Simulation summary

When Al₂BiSb in #122 is calculated with HSE06, the computed VBM–CBM gap is 1.27 eV.
When Cu3MoAsSe3 in Cmc21 is calculated with HSE06, the computed VBM–CBM gap is 1.24 eV.